| crystal | case | theory | remark | lowest segregation energy, referenced to a substitutional site in bulk RuAl (negative values favour segregation) [eV] |
|---|---|---|---|---|
| Ti substituting for Al at the Σ3 (111)[1-10] symmetric tilt grain boundary in CsCl-type RuAl | one solute atom per 0.62 nm² | DFT-PBEsol | not checked against measurements | 0.25 |